Calculated properties

We ran rev-vdW-DF2//r²SCAN+rVV10 on the reaction SiHCl3(g) → SiCl3* + H* (dissociative adsorption) at the two atoms of one dimer (bare Si and bare Si) on otherwise H-covered 3C-SiC(001)-2×1 (1.52 nm² cell) (remark: r2SCAN+rVV10 missed its lab check on barriers) and found that its activation barrier (from the adsorbed state) is 0.40 eV, its transition-state energy (relative to the separated reactants) is -0.06 eV, its reverse barrier is 2.60 eV and its overall barrier (largest rise from any state to a later one) is 0.40 eV. We ran HSE06-D3(BJ)//r²SCAN+rVV10 on the etch step (*O)2Si(OH)2 + HCl(g) + H2O(g) → (*O)2SiCl(OH) + H2O(g) + H2O(g) (HCl replacing OH, with H2O as the proton's relay) on α-quartz SiO2(0001) with 9.7 geminal silanols per nm² (1.44 nm² cell) (remark: r2SCAN+rVV10 missed its lab check on barriers; a higher saddle may lie on the way; the saddle covers only a later part of the step) and found that its activation barrier (from the adsorbed state) is 1.20 eV, its transition-state energy (relative to the separated reactants) is 0.26 eV and its overall barrier (largest rise from any state to a later one, desorption included) is 1.36 eV.